When a neutral gold vacancy defect (12-fold site) in tetragonal CaAu6Ge2 in P4/mmm, tetragonal (36-atom cell, from the pure elements) is calculated with r²SCAN+rVV10 (remark: doubtful), the formation energy is 0.40 eV.

When NaLi2Rh3S6 in R-3 is calculated with DFT-PBEsol, the electron effective mass is 0.38 electron masses.

We ran optPBE-vdW on a palladium dopant on a nickel site in monoclinic Zr2NiGe2 in C2/m, monoclinic (1 in 6) (remark: doubtful: it includes the strain energy of another functional's geometry) and found that its substitution energy is 0.10 eV.

When rhombohedral Hf2AlN in R-3m, rhombohedral is calculated with HISS, the calculated band gap is 0.00 eV.

We ran DFT (r2SCAN) on tetragonal BaAg2O2 in I4_1/amd, tetragonal and found that its volume is 18.5 Å³ per atom.

We ran DFT (r2SCAN) on an oxygen dopant on a nitrogen site (site 7 of 7) in rhombohedral Ga3AlB3N7 in R3m, rhombohedral (14.3% O) and found that its lattice constant a is 2.893 Å, its lattice constant c is 51.70 Å, its mean distance from the doped site to its nearest neighbour is 1.452 Å and its change in volume per atom is 0.331 %.

We ran MS-PBEl on monoclinic cadmium metaniobate in C2/m, monoclinic and found that its formation energy is -2.32 eV per atom.

We ran DFT (r2SCAN) on the orthorhombic strontium tungsten oxide(010) surface in Cmc2_1, orthorhombic (14.5 Å film) and found that its ionization energy is 6.87 eV.

We ran DFT (r2SCAN) on Au substituting for Bi in Sc4GeCBi in P21/m (1 in 4) and found that its density of states within about 0.4 eV of the Fermi level is 0.383 states/eV per atom.

When a phosphorus dopant on an oxygen site (site 3 of 3) in orthorhombic Ba4AgAuO6 in Cmcm, orthorhombic (1 in 12) is calculated with DFT-PBEsol (remark: doubtful), the net spin moment of the cell is 0.500 μB and the largest spin moment on one atom is 0.170 μB.

When the tetragonal ZrTiZnGa(100) surface in I-4m2, tetragonal (6.2 Å film) is calculated with hybrid DFT (HSE06), the density of states within about 0.2 eV of the Fermi level is 0.587 states/eV per atom.

When a lead dopant on an indium site (next to 3 Ag and 9 In) in trigonal Ag3In4Sn in P3m1, trigonal (1 in 16) is calculated with r²SCAN+rVV10+SOC (remark: doubtful: it includes the strain energy of another functional's geometry), the substitution energy is 0.29 eV.

When a hafnium dopant on a scandium site in cubic ScAgZn2 in Fm-3m, cubic (1 in 8) is calculated with MACE-MPA-0 (machine-learned potential), the substitution energy is 0.71 eV.

When a (10-10) film of Rh2In2Sn (about 8 Å thick (on the ordered crystal's own axes)) is calculated with DFT (r2SCAN), the density of states within about 0.2 eV of the Fermi level is 0.508 states/eV per atom.

When a copper dopant on a mercury site in monoclinic MgHgZnTe3 in Cm, monoclinic (1 in 6) is calculated with hybrid DFT (HSE06), the calculated widest gap near the Fermi level is 1.518 eV and the calculated gap between filled and empty levels is 0.000 eV.

When a (001)-oriented slab of HfIn2 (about 13 Å thick) is calculated with hybrid DFT (HSE06), the work function is 3.86 eV.

We ran PET-MAD-S 1.6 (machine-learned potential) on rhombohedral Mg3RhZn8 in R3m, rhombohedral and found that its formation energy is -0.24 eV per atom.

We ran HISS on the tetragonal Y4Ru3Ni(100) surface in I4/mmm, tetragonal (4.7 Å film) and found that its density of states within about 0.2 eV of the Fermi level is 0.544 states/eV per atom.

We ran MS-PBEl on the cubic NbWMo2(110) surface in F-43m, cubic (4.5 Å film) and found that its density of states within about 0.2 eV of the Fermi level is 1.015 states/eV per atom.

When FePd3 in I4/mmm is calculated with DFT-PBEsol, the density of states within about 0.2 eV of the Fermi level is 0.739 states/eV per atom, the mean Fermi velocity is 3.117 10⁵ m/s, the spin polarisation near the Fermi level is -40.37 %, the shear modulus (Hill average) is 72.78 GPa, the Young's modulus (Hill average) is 194.6 GPa and the elastic constant C11 is 247.1 GPa.

When tetragonal In2SbTe in P4/mmm, tetragonal is calculated with r²SCAN+D4 (remark: doubtful: it includes the strain energy of another functional's geometry), the formation energy is -0.25 eV per atom.

We ran HSE03 on the monoclinic Co2Ag3Al3(010) surface in Cm, monoclinic (4.3 Å film) (remark: doubtful: it includes the strain energy of another functional's geometry) and found that its surface energy is 1.30 J/m².

We ran r²SCAN+rVV10 on a cobalt dopant on a rhodium site in trigonal Y3IrRhPtZn3 in P3, trigonal (1 in 6) and found that its substitution energy is 1.72 eV.

We ran DFT (r2SCAN) on the (110) surface of Y5Au4Al in P4/mmm (10.1 Å film) and found that its surface energy is 1.09 J/m².